* CdLaAsO in No. 129, carriers: holes: a model fitted to full electron-phonon transport (PBEsol, on bands fitted to HSE06's, with spin-orbit coupling) p-type PF_max (averaged over directions, model fitted to full electron-phonon matrix elements) 4.0 μW/(cm K²)
* InLa$_2$O$_2$ in No. 139: DFT (r2SCAN) highest magnetic moment on any atom 0.65 μB, μ$_{0M}$ 0.00 T, E(lowest non-FM order) − E(FM) -32 meV per magnetic atom
* AsN$_9$ in No. 14: DD-r2SCANH with spin-orbit coupling calculated electronic band gap 6.05 eV
* PtLi in No. 187: DFT (r2SCAN) bulk modulus B 126 GPa
* ZnGaPS in R3m: r2SCAN, for one domain at 0 K unsigned longitudinal piezoelectric modulus d in the c direction 0.0 pC/N
* InSc$_3$S$_6$ in No. 15, temperature: 300: DFT (r2SCAN) lattice contribution to the thermal conductivity at 300 K, maximized over direction (Boltzmann equation, r2SCAN functional) 2.48 W/(m·K), isotopically pure average lattice thermal conductivity at 300 K (r2SCAN, BTE) 2.23 W/(m·K), r2SCAN BTE 4ph share of heat-carrying phonon scattering at T = 300 K 8.2 %, κ-weighted median phonon MFP (r2SCAN, BTE, 300 K) 34.7 nm, lattice contribution to the thermal conductivity along a at 300 K (Boltzmann transport, r2SCAN functional) 2.09 W/(m·K), lattice contribution to the thermal conductivity along b at 300 K (Boltzmann transport, r2SCAN meta-GGA) 2.24 W/(m·K)
* Ga$_2$Mg$_3$La (201) surface in No. 12: DFT (r2SCAN) surface energy 0.95 J/m²
* CoPtAsO6 in P-31c: Boltzmann equation in r2SCAN+U (remark: without scattering by electrons or spins; metallic, and in good metals electrons carry most of the heat; the lattice part leaves out scattering by electrons, so may be too high) r2SCAN+U anisotropy ratio (max/min) of the lattice thermal conductivity at 300 K 1.97, r2SCAN+U phonon thermal conductivity at 300 K in the direction of poorest heat conduction 8.48 W/(m·K), Tr(κ$_{ph}$)/3 at 300 K from the phonon Boltzmann equation at the r2SCAN+U level 13.96 W/(m·K)
* GeO2 in I-43m: DFT (r2SCAN) hydrostatic piezoelectric coefficient d$_h$ 0.0 pC/N, maximum shear piezoelectric coefficient 10.6 pC/N, maximum thickness-shear electromechanical coupling coefficient k² 5.2 %
* orthorhombic perovskite CrCaO$_3$: DFT (r2SCAN) bulk modulus B 196 GPa; vs measured: bulk modulus = 189 GPa (perovskite, 298 K, high-pressure x-ray diffraction)
* Ir$_2$CaSr$_3$O$_9$ in No. 164: DFT (r2SCAN) (remark: the magnetic order is undecided) net spin moment 0.00 Bohr magnetons per atom
* Hf2GaC in P63/mmc: the Boltzmann equation for a metal (r2SCAN, scaled by Ziman's formula, with PBEsol's spin-orbit correction) Ziman resistivity ρ$_e$-ph at T = 77 K (r²SCAN plus SOC correction, if any) 3.41 micro-ohm cm
* LaTlTe$_4$ in No. 125: phonons at Γ and the response to a field (r2SCAN+rVV10) ε$_s$ (AMSET input) 18.0, effective POP energy 11 meV
* Sc8OsPt2 in C2/m: DFT (r2SCAN) net spin moment 0.00 Bohr magnetons per atom
* ZrTe$_3$ in No. 11: r2SCAN+rVV10 theoretical density 6.67 g/cc, decomposition energy (negative if stable) -16 meV per atom, cohesion energy 4.20 eV per atom, DOS at E$_F$ 0.30 per eV per atom; vs measured: density = 6970 kg/m³
* SrSc2O2 in I4/mmm, (105) surface: r2SCAN+rVV10 (remark: perhaps lowered by a distortion) surface energy 0.80 J/m²